Computed values

Formula	System	Theory	Remark	Result
TiO₂ in the rutile structure with Er on 2 of the Ti sites and 1 O site left vacant in 8 formula units	stress-free orthorhombic cell (Imm2), most stable ordering examined	DFT (PBEsol)	not checked against measurements	frequency of the lowest optical mode at Γ in the 23-atom cell without LO-TO splitting 41 cm⁻¹; highest zone-centre optical phonon frequency in the 23-atom cell without LO-TO splitting 809 cm⁻¹
perovskite SrTiO3 with 4 La for Sr and 4 Ga for Ti in 8 formula units	one quasi-random cell, stress-free, space group P1	DFT (PBEsol)	not checked against measurements	frequency of the lowest optical mode at Γ in the 40-atom cell without LO-TO splitting 50 cm⁻¹; highest zone-centre optical phonon frequency in the 40-atom cell without LO-TO splitting 778 cm⁻¹
rutile cell of 8 TiO₂ formula units with 4 Ti replaced with Y and 2 O atoms removed	lowest-energy configuration found, zero stress, space group P1	DFT (PBEsol)	not checked against measurements; the rutile cell is probably only metastable	frequency of the lowest optical mode at Γ in the 22-atom cell without LO-TO splitting 81 cm⁻¹; highest zone-centre optical phonon frequency in the 22-atom cell without LO-TO splitting 795 cm⁻¹
rocksalt MgO with 1 Mg replaced by Be in a supercell of 16 formula units	(111)-oriented film, in-plane lattice constants fixed to those of NbN, space group Cm (No. 8)	DFT (PBEsol)	not checked against measurements	frequency of the lowest optical mode at Γ in the 32-atom cell without LO-TO splitting 165 cm⁻¹; highest zone-centre optical phonon frequency in the 32-atom cell without LO-TO splitting 762 cm⁻¹
perovskite SrTiO3 with 4 Ca for Sr in 8 formula units	one quasi-random cell, (001) film at 0% biaxial strain, space group Pm	DFT (PBEsol)	not checked against measurements; for one orientation of the dopants	frequency of the lowest optical mode at Γ in the 40-atom cell without LO-TO splitting 42 cm⁻¹; highest zone-centre optical phonon frequency in the 40-atom cell without LO-TO splitting 816 cm⁻¹
rutile TiO2 with 2 Sc for Ti and 1 O vacancy in 8 formula units	lowest arrangement found, (101) film clamped to the lattice of RuO2, space group P1	DFT (PBEsol)	not checked against measurements	frequency of the lowest optical mode at Γ in the 23-atom cell without LO-TO splitting 81 cm⁻¹; highest zone-centre optical phonon frequency in the 23-atom cell without LO-TO splitting 846 cm⁻¹
(111)-oriented SrTiO₃/SrSnO₃ perovskite superlattice	1/1 cation-plane stacking, zero stress, P21/c symmetry	DFT (PBEsol)	not checked against measurements	frequency of the lowest optical mode at Γ in the 40-atom cell without LO-TO splitting 70 cm⁻¹; highest zone-centre optical phonon frequency in the 40-atom cell without LO-TO splitting 776 cm⁻¹
perovskite CaTiO3 with 2 Ga for Ti and 1 O vacancy in 8 formula units	lowest arrangement found, stress-free, space group Pm	DFT (PBEsol)	not checked against measurements	frequency of the lowest optical mode at Γ in the 39-atom cell without LO-TO splitting 68 cm⁻¹; highest zone-centre optical phonon frequency in the 39-atom cell without LO-TO splitting 810 cm⁻¹
TiO₂/GeO₂ superlattice (rutile phase, (100) stacking)	1/3 cation-plane stacking, zero stress, P2/m symmetry	DFT (PBEsol)	not checked against measurements	frequency of the lowest optical mode at Γ in the 24-atom cell without LO-TO splitting 91 cm⁻¹; highest zone-centre optical phonon frequency in the 24-atom cell without LO-TO splitting 808 cm⁻¹
TiO₂ in the rutile structure with Al on 2 of the Ti sites and 1 O site left vacant in 16 formula units	lowest-energy configuration found, (101) film under -2% biaxial strain, space group P1	DFT (PBEsol)	not checked against measurements; the rutile cell can't hold a distortion that may lower it; for one orientation of the dopants	frequency of the lowest optical mode at Γ in the 47-atom cell without LO-TO splitting 42 cm⁻¹; highest zone-centre optical phonon frequency in the 47-atom cell without LO-TO splitting 901 cm⁻¹
rutile TiO2 with 1 Mg for Ti and 1 O vacancy in 8 formula units	lowest arrangement found, (101) film clamped to the lattice of RuO2, space group P1	DFT (PBEsol)	not checked against measurements; for one orientation of the dopants	frequency of the lowest optical mode at Γ in the 23-atom cell without LO-TO splitting 60 cm⁻¹; highest zone-centre optical phonon frequency in the 23-atom cell without LO-TO splitting 850 cm⁻¹
BaSnO₃ perovskite	(001) film at +3% biaxial strain, space group Fmmm	DFT (PBEsol)	not checked against measurements; its symmetry isn't settled	frequency of the lowest optical mode at Γ in the 20-atom cell without LO-TO splitting 27 cm⁻¹; highest zone-centre optical phonon frequency in the 20-atom cell without LO-TO splitting 694 cm⁻¹
SrTiO₃ perovskite	(110)-oriented film under +2% biaxial strain, space group Cc	DFT (PBEsol)	not checked against measurements	frequency of the lowest optical mode at Γ in the 20-atom cell without LO-TO splitting 32 cm⁻¹; highest zone-centre optical phonon frequency in the 20-atom cell without LO-TO splitting 801 cm⁻¹
Ruddlesden-Popper Sr2TiO4 with 1 Ca for Sr in 4 formula units	stress-free, space group Cm	DFT (PBEsol)	not checked against measurements	frequency of the lowest optical mode at Γ in the 28-atom cell without LO-TO splitting 68 cm⁻¹; highest zone-centre optical phonon frequency in the 28-atom cell without LO-TO splitting 818 cm⁻¹
SrHfO₃ (perovskite, 8 f.u.) with 1 Ga-for-Hf and 1 Ta-for-Hf substitutions	energetically most favorable arrangement found, stress-free cell (P-1)	DFT (PBEsol)	not checked against measurements	frequency of the lowest optical mode at Γ in the 40-atom cell without LO-TO splitting 67 cm⁻¹; highest zone-centre optical phonon frequency in the 40-atom cell without LO-TO splitting 831 cm⁻¹
KNbO₃ perovskite	R3m phase, (001) film, biaxial strain of 0%	DFT (PBEsol)	not checked against measurements	frequency of the lowest optical mode at Γ in the 20-atom cell without LO-TO splitting 109 cm⁻¹; highest zone-centre optical phonon frequency in the 20-atom cell without LO-TO splitting 888 cm⁻¹